Simulation summary

amorphous InGaZnO4, Ga atom (bonded to 4 O; to 5 O without the defect; 2.43 Å from the defect) at an O vacancy holding one H (charge +1; as H on metal; the missing O was bonded to 1 In and 3 Ga; nearest metals Ga at 2.0 Å, Ga at 2.3 Å, Ga at 2.4 Å, In at 2.5 Å and Ga at 3.7 Å) by HSE06 on r2SCAN geometries (remark: such values missed their lab check; a learned potential made the glass) → quadrupole coupling C_Q of ⁷¹Ga 32.8 MHz